[PBEsol on HSE06 bands + SOC] CdAlAsSe (R3m): orientation-averaged electron mobility at room temperature = 1243 cm²/(V s), mobility of electrons within the basal plane at room temperature = 1198 cm²/(V s), c-axis electron mobility at room temperature = 1335 cm²/(V s), directionally averaged hole mobility at room temperature = 140.8 cm²/(V s), hole mobility perpendicular to the c axis at room temperature = 180.1 cm²/(V s), c-axis hole mobility at room temperature = 62.19 cm²/(V s)
[PBEsol on HSE06 bands + SOC] half-Heusler HfPtGe (F-43m, #216), under biaxial strain of +2.4% in the (111) plane: orientation-averaged electron mobility at room temperature = 57.81 cm²/(V s), 300 K electron mobility averaged within the strain plane = 63.97 cm²/(V s), mobility of electrons along the normal to the strained plane at room temperature = 45.50 cm²/(V s), directionally averaged hole mobility at room temperature = 389.3 cm²/(V s), mean in-plane hole mobility at room temperature (plane of strain) = 255.0 cm²/(V s), hole mobility perpendicular to the strained plane at room temperature = 657.9 cm²/(V s)
[PBEsol on HSE06 bands + SOC] AlBN2 (P3m1, #156), [11-20]–[1-100] shear strain: +6.75%: orientation-averaged electron mobility at room temperature = 84.26 cm²/(V s)
[PBEsol on HSE06 bands + SOC] 2H-SiC (P63mc), +2.4% shear strain between [11-20] and [1-100]: orientation-averaged electron mobility at room temperature = 1698 cm²/(V s), directionally averaged hole mobility at room temperature = 336.1 cm²/(V s) [experimental value: unstrained SiC (4H, P63mc): hole mobility = 120 cm²/(V s) (300 K); unstrained SiC (phase not stated): electron mobility = 400 cm²/(V s)]
[PBEsol on HSE06 bands + SOC] Ca2SSe (R-3m, #166): orientation-averaged electron mobility at room temperature = 70.72 cm²/(V s), mobility of electrons within the basal plane at room temperature = 70.70 cm²/(V s), c-axis electron mobility at room temperature = 70.77 cm²/(V s), μ_n (∥ stress, 300 K) = 70.77 cm²/(V s), mean transverse electron mobility (⊥ to the loading axis, 300 K) = 70.70 cm²/(V s), directionally averaged hole mobility at room temperature = 37.50 cm²/(V s)
[PBEsol on HSE06 bands + SOC] zinc monoxide (F-43m, #216), under biaxial strain of -0.8% in the (110) plane: orientation-averaged electron mobility at room temperature = 400.5 cm²/(V s), 300 K electron mobility averaged within the strain plane = 396.3 cm²/(V s), mobility of electrons along the normal to the strained plane at room temperature = 408.9 cm²/(V s) [experimental value: ZnO (P63mc): electron mobility = 190 cm²/(V s) (9e+16 carriers per cm³, 298 K, Hall mobility, n-type, before plasma treatment, van der Pauw)]
[PBEsol on HSE06 bands + SOC] CaZrN2 (R-3m, #166), under biaxial strain of +1% in the (0001) plane (remark: doubtful): orientation-averaged electron mobility at room temperature = 273.5 cm²/(V s), 300 K electron mobility averaged within the strain plane = 277.7 cm²/(V s), mobility of electrons along the normal to the strained plane at room temperature = 264.9 cm²/(V s), directionally averaged hole mobility at room temperature = 143.8 cm²/(V s), mean in-plane hole mobility at room temperature (plane of strain) = 172.7 cm²/(V s), hole mobility perpendicular to the strained plane at room temperature = 86.00 cm²/(V s)
[PBEsol on HSE06 bands + SOC] MgZnO2 (Pmmn, #59): orientation-averaged electron mobility at room temperature = 240.1 cm²/(V s)
[PBEsol on HSE06 bands + SOC] BaSrTe2 (P4/mmm, #123): orientation-averaged electron mobility at room temperature = 52.48 cm²/(V s), mobility of electrons within the basal plane at room temperature = 54.80 cm²/(V s), c-axis electron mobility at room temperature = 47.84 cm²/(V s)
[PBEsol on HSE06 bands + SOC] arsenic(III) selenide (P-3m1, #164): orientation-averaged electron mobility at room temperature = 388.4 cm²/(V s), mobility of electrons within the basal plane at room temperature = 520.4 cm²/(V s), c-axis electron mobility at room temperature = 124.6 cm²/(V s), directionally averaged hole mobility at room temperature = 62.46 cm²/(V s), hole mobility perpendicular to the c axis at room temperature = 63.82 cm²/(V s), c-axis hole mobility at room temperature = 59.74 cm²/(V s) [experimental value: As2Se3 (phase not stated): electron mobility = 15 cm²/(V s) (300 K), hole mobility = 45 cm²/(V s) (300 K)]
[PBEsol on HSE06 bands + SOC] ScGaN2 (P3m1, #156) (remark: doubtful: the result may have an error that comes from the set-up or the analysis): orientation-averaged electron mobility at room temperature = 751.7 cm²/(V s), mobility of electrons within the basal plane at room temperature = 908.0 cm²/(V s), c-axis electron mobility at room temperature = 438.9 cm²/(V s), μ_n (∥ stress, 300 K) = 908.0 cm²/(V s), mean transverse electron mobility (⊥ to the loading axis, 300 K) = 673.5 cm²/(V s)
[PBEsol on HSE06 bands + SOC] GeSi7 (Pmm2, #25) (remark: doubtful): orientation-averaged electron mobility at room temperature = 800.3 cm²/(V s), μ_n (∥ stress, 300 K) = 868.2 cm²/(V s), mean transverse electron mobility (⊥ to the loading axis, 300 K) = 766.4 cm²/(V s), directionally averaged hole mobility at room temperature = 796.1 cm²/(V s), μ_h along the stress axis at room temperature = 789.8 cm²/(V s), mean hole mobility transverse to the applied stress at room temperature = 799.2 cm²/(V s)